{"compound": "clean (110) facet of Mo", "system": "MoO2Cl2 adsorbed on a full inhibitor layer of benzenethiol (bound by PhSH → C6H5* + S* + ½ H2; 2.0 per nm²), lateral cell area: 1.54 nm²", "method": "transition-state theory on rev-vdW-DF2//r2SCAN+rVV10", "remark": "not checked against measurements; with estimated vibrations", "Arrhenius activation energy of molecular desorption at 400 °C [eV]": 1.74, "log10[k_des,mol (s⁻¹)] at 250 °C": 1.4, "log10[k_des,mol (s⁻¹)] at 400 °C": 5.2, "log10[k_des,mol (s⁻¹)] at 550 °C": 7.5}
{"compound": "the gas-phase dissociative ionization e⁻ + Y(SiH3)Cl2 → Y(SiH3)Cl⁺ + Cl + 2 e⁻", "method": "CCSD(T)//ωB97X-D3(BJ)", "remark": "not checked against measurements", "thermodynamic threshold (T = 0 K) [eV]": 11.79}
{"compound": "SiBrI3 adsorbate on the silicon-terminated (111) face of TiSi2 in the C54 structure", "method": "rev-vdW-DF2", "remark": "this method missed its lab check", "binding energy to the surface (negative if bound) [eV]": -0.76, "E_f (vs. HBr(g), SiH4(g), HI(g), H2(g)) [eV]": -3.50}
{"compound": "ruthenium (Ru)", "space_group": "P63/mmc, hexagonal", "system": "vacancy-mediated migration of Li, substituting for Ru, as a complex with a vacant Ru site", "method": "optB86b-vdW on r2SCAN geometries", "remark": "not checked against measurements", "barrier to long-range 3D migration [eV]": 1.88, "peak energy of the highest impurity–vacancy exchange step, measured from the most strongly bound impurity–vacancy pair [eV]": 0.63, "E_b(solute–vacancy), with E_b > 0 for attraction [eV]": 0.21}
{"compound": "InGaZnO4 in the amorphous state", "system": "Ga atom (bonded to 4 O; 2.11 Å from the defect) at an O vacancy holding one H (charge -1; as H on metal; the missing O was bonded to 1 In, 2 Ga and 1 Zn; nearest metals Ga at 1.8 Å, Ga at 2.1 Å, In at 2.3 Å, Zn at 2.4 Å and In at 3.7 Å)", "method": "DFT-r2SCAN", "remark": "such values missed their lab check; a learned potential made the glass; metals trap two of the electrons, and in HSE06 such forms are almost never as stable as charge +1", "⁷¹Ga quadrupolar coupling constant C_Q [MHz]": 36.2, "electric field gradient asymmetry parameter": 0.16}
{"compound": "180° ferroelectric domain wall parallel to (010) in the polar orthorhombic (Pca2_1) phase of HfO2", "system": "with the tetragonal pattern reversed and the polar layers shifted by half a cell", "method": "DFT-r2SCAN", "remark": "not checked against measurements; the cell's two walls differ", "domain wall energy per unit area [mJ/m²]": 364.9, "domain-wall migration barrier for a one-step shift of the whole wall, with O staying in its cation tetrahedron [mJ/m²]": 283.4}
{"compound": "the gas-phase reaction AsBr → As + Br", "method": "ωB97M(2)//PBE0-D3(BJ)", "DH_298 (bond dissociation enthalpy) [kJ mol⁻¹]": 251.4}
{"compound": "the reaction Ni(dmap)* → Ni(CH3N(CH3)CH2C(CH3)O)* + H* on Ni/Si-terminated NiSi(010) (axes b < a < c)", "system": "dmap: 1-dimethylamino-2-propoxide", "method": "harmonic transition-state theory on optB88-vdW//rev-vdW-DF2", "remark": "the same calculation in rev-vdW-DF2 missed its lab check on barriers; the barrier may be too low, as DFT didn't follow the whole path", "base-10 logarithm of the forward reaction rate constant in s⁻¹ at 200 °C": -1.3, "base-10 logarithm of the forward reaction rate constant in s⁻¹ at 300 °C": 1.2, "base-10 logarithm of the forward reaction rate constant in s⁻¹ at 400 °C": 3.0, "log10(k_rev/s⁻¹) at 300 °C, per site at unit coverages": 2.4}
{"compound": "gas-phase electron-impact dissociative ionization RuH(CO)4 + e⁻ → H⁺ + Ru(CO)4 + 2e⁻", "method": "PBE0-D3(BJ)//ωB97X-D3(BJ)", "remark": "not checked against measurements", "thermodynamic threshold (T = 0 K) [eV]": 15.93}
{"compound": "non-crystalline In–Ga–Zn oxide with [In]:[Ga]:[Zn] = 1:2:1", "system": "In atom (bonded to 5 O; 2.56 Å from the defect) at interstitial H (charge +1; as a hydroxyl; nearest metals Ga at 2.4 Å, In at 2.6 Å, In at 2.7 Å, In at 2.9 Å and In at 3.0 Å)", "method": "LAK on r2SCAN geometries", "remark": "such values missed their lab check, which had only other elements; a learned potential made the glass", "nuclear quadrupole interaction constant C_Q(¹¹⁵In) [MHz]": -273}
{"compound": "Fe5 cluster adsorbed on monolayer WSe2", "system": "lowest-energy structure found, unreacted with the surface", "method": "rev-vdW-DF2", "remark": "the same calculation in r2SCAN+rVV10 missed its lab check", "island binding energy per atom with respect to well-separated adatoms (> 0 if bound) [eV]": 1.25, "E_(N−1) + E_1 − E_N (adsorbed clusters and isolated adatom) [eV]": 1.62, "E/atom above the bulk metal [eV]": 2.24, "cluster binding energy per atom with respect to atoms in vacuum (> 0 if bound) [eV]": 2.79}
{"compound": "cyclo[CCHCH2CH2CHCH] surface species on cobalt (0001)", "method": "r2SCAN+rVV10//rev-vdW-DF2", "remark": "the same calculation in rev-vdW-DF2 missed its lab check", "formation energy referenced to gas-phase CH4 and H2 [eV]": 6.43}